[rev-vdW-DF2//r2SCAN+rVV10] amorphous SiO2 with 4.1 OH per nm², reaction O-H* + MoF6 → O-MoF5* + HF at a full inhibitor layer of trimethoxy(propyl)silane (bound by Si(nPr)(OMe)3 + H* → SiC5H13O2* + CH4O; 2.8 per nm²), 1.45 nm² cell (remark: not checked against measurements; one patch of a glass that a learned potential made; the slab has a lower form): ΔE‡ relative to the separated reactants = 2.17 eV, reaction barrier from the adsorbed state = 2.37 eV, E(adsorbed products) − E(separated reactants) = 1.98 eV, net reaction energy with reactants and products at infinite separation = 1.44 eV
[r2SCAN+rVV10] amorphous Si3N4 with 4.3 NH2 and 4.3 NH per nm², reaction N-H* + Ru(EtCp)2 → N-Ru(EtCp)* + EtCpH (Ru(EtCp)2 = bis(ethylcyclopentadienyl)ruthenium) at a full inhibitor layer of pivalic acid (bound by tBuCOOH + NH2* → C5H9O2* + NH3; 3.4 per nm²), less one molecule per cell,, 1.16 nm² cell (remark: not checked against measurements; a higher saddle may lie on the way; its edge-sharing tetrahedra may be unusually reactive; one patch of a glass that a learned potential made; the slab has a lower form): ΔE‡ relative to the separated reactants = 3.26 eV, reaction barrier from the adsorbed state = 4.11 eV, transition-state destabilization by the inhibitor (positive if raised), inhibited minus uninhibited surface at their respective best sites = 1.65 eV
[r2SCAN+rVV10] clean Ru(0001), reaction Ru(tmm)(CO)3 → Ru(tmm)(CO)2* + CO* (Ru(tmm)(CO)3 = tricarbonyl(trimethylenemethane)ruthenium) at a full inhibitor layer of benzenethiol (bound by PhSH → C6H5* + S* + ½ H2; 1.9 per nm²), less one molecule per cell,, 1.57 nm² of surface per supercell (remark: not checked against measurements; from a constrained structure, not a true saddle): ΔE‡ relative to the separated reactants = -3.59 eV, reaction barrier from the adsorbed state = 0.33 eV, transition-state destabilization by the inhibitor (positive if raised), inhibited minus uninhibited surface at their respective best sites = 0.34 eV